First-principles data

## tetragonal Nb4CrN5(100) surface (I4/m, no. 87), d_slab = 13.7 Å
HSE06 results
remark: doubtful: it includes the strain energy of another functional's geometry
surface energy: 2.07 J m-2

## SrSiO3 (Pna21), (010) surface, 22.5 Å film
LDA results
remark: doubtful: it includes the strain energy of another functional's geometry
surface energy: 0.75 J m-2

## orthorhombic Mg2GeO4(001) surface (Fddd, no. 70), d_slab = 5.4 Å
r²SCAN results
surface energy: 1.08 J m-2

## half-Heusler TiIrAs(110) surface, d_slab = 6.2 Å
r²SCAN results
surface energy: 1.91 J m-2

## monoclinic In3Al2PSb4(010) surface (Cm, no. 8), d_slab = 6.6 Å
PBEsol results
surface energy: 0.53 J m-2

## tetragonal Rb2K2OBr2(001) surface (I4/mmm, no. 139), d_slab = 8.6 Å
LDA results
surface energy: 0.13 J m-2

## orthorhombic YIrZn(100) surface (Cmcm, no. 63), d_slab = 6.2 Å
r²SCAN results
surface energy: 1.48 J m-2

## hexagonal Pd6Ge2As(10-10) surface (P-62m, no. 189), d_slab = 11.9 Å
PBEsol results
surface energy: 1.52 J m-2

## trigonal SrLaPt2As2(11-20) surface (P-3m1, no. 164), d_slab = 4.3 Å
PBEsol results
surface energy: 1.04 J m-2

## monoclinic LaHfNbN3(100) surface (P2_1/m, no. 11), d_slab = 16.7 Å
HSE06 results
remark: doubtful: it includes the strain energy of another functional's geometry
surface energy: 2.24 J m-2

## orthorhombic CaMg2Ir(110) surface (Cmcm, no. 63), d_slab = 11.7 Å
rev-vdW-DF2 results
remark: doubtful: it includes the strain energy of another functional's geometry
surface energy: 1.14 J m-2

## tetragonal Hf3Si2(100) surface (P4/mbm, no. 127), d_slab = 7.0 Å
PBEsol results
surface energy: 2.59 J m-2

## orthorhombic VW4Si10(001) surface (Fmmm, no. 69), d_slab = 11.3 Å
HISS results
remark: doubtful: it includes the strain energy of another functional's geometry
surface energy: 2.82 J m-2

## tetragonal CoAgAl2(100) surface (I-4m2, no. 119), d_slab = 7.3 Å
LDA results
remark: doubtful: it includes the strain energy of another functional's geometry
surface energy: 1.72 J m-2

## tetragonal Ni6SnTe2(100) surface (I4mm, no. 107), d_slab = 7.5 Å
mBEEF results
remark: doubtful: it includes the strain energy of another functional's geometry
surface energy: 1.13 J m-2

## tetragonal Sc4AsTe3(100) surface (I4/mmm, no. 139), d_slab = 11.4 Å
r²SCAN results
surface energy: 0.39 J m-2

## VMo (Pm-3m), (110) surface, 6.4 Å film
LDA (VWN) results
remark: doubtful: it includes the strain energy of another functional's geometry
surface energy: 3.25 J m-2

## tetragonal TiMoCu(100) surface (P4/nmm, no. 129), d_slab = 4.7 Å
PBEsol results
surface energy: 2.76 J m-2

## trigonal Fe2Rh3Cu(10-10) surface (P-3m1, no. 164), d_slab = 3.6 Å
HSE06 results
remark: doubtful: it includes the strain energy of another functional's geometry
surface energy: 2.24 J m-2

## monoclinic Pt5Cu(100) surface (C2/m, no. 12), d_slab = 5.8 Å
MACE-MPA-0 (machine-learned potential) results
surface energy: 1.77 J m-2

## tetragonal Mg2LaPt2(100) surface (I4/mmm, no. 139), d_slab = 4.1 Å
SevenNet-l3i5 (machine-learned potential) results
surface energy: 0.74 J m-2

## hexagonal Sc4InSnC2(11-20) surface (P-6m2, no. 187), d_slab = 5.0 Å
vdW-DF3-opt2 results
remark: doubtful: it includes the strain energy of another functional's geometry
surface energy: 1.67 J m-2

## rhombohedral Ag2CuAl2(10-11) surface (R-3m, no. 166), d_slab = 9.9 Å
r²SCAN results
remark: doubtful: the cells may differ in a second way, such as a distortion that only some of them made, so their differences needn't come from the stated change
surface energy: 1.02 J m-2

## orthorhombic Rb3AuSn4(100) surface (Pmmn, no. 59), d_slab = 10.6 Å
PBEsol results
surface energy: 0.28 J m-2